{"compound": "ordered Cd0.5Hg0.5Se", "space_group": "R3m", "system": "-3% biaxial strain in the (0001) plane", "method": "HSEsol", "computed smallest direct gap [eV]": 0.391}
{"compound": "S2 Ta1", "system": "two-dimensional structure", "method": "GGA-PBE", "lowest optical phonon at the zone centre (negative if imaginary) [cm⁻¹]": 211.2}
{"compound": "F1 Ni1 P1 Sn1", "space_group": "P4/mmm", "system": "at 4 GPa", "method": "LDA (VWN)", "density of states within about 0.2 eV of the Fermi level [states/eV per atom]": 1.035, "mean Fermi velocity [10⁵ m/s]": 2.384, "spin polarisation near the Fermi level [%]": -76.05, "largest spin moment on one atom [μB]": 0.619}
{"compound": "As1 Sb1 Se2 Te1", "space_group": "P2/m", "method": "r2SCAN+D3(BJ)", "bulk modulus [GPa]": 34}
{"compound": "C1 Hf1 Mo1", "space_group": "P31m", "method": "GGA-PBEsol", "volume [Å³/atom]": 13.7}
{"compound": "K2 O6 Ta1 V1", "space_group": "P4mm", "method": "GGA-PBE", "formation energy [eV/atom]": -2.44}
{"compound": "L12 Pt3Sn", "space_group": "Pm-3m", "method": "GGA-PBE", "density [g/cm³]": 17.46, "mean distance to the nearest neighbour [Å]": 2.871, "lattice constant a [Å]": 4.060, "mean distance from the Pt site to its 12 nearest neighbours [Å]": 2.871, "experiment": "a = 3.993 Å (ordered Cu3Au type)"}
{"compound": "ordered Sn2.5Ge0.5C2", "space_group": "R3m", "method": "PET-OMAD-S (machine-learned potential)", "remark": "doubtful: it relaxed to a cell whose proportions differ from the given one's by over 8%", "volume [Å³/atom]": 17.9}